At the r2SCAN meta-GGA level, Pa₃Zr₂N₅ (R3̄m) shows a calculated E_gap of 0.00 eV.
According to HSE06 hybrid DFT, Li2MgNi3O8 (P4332) has a calculated E_gap of 3.09 eV.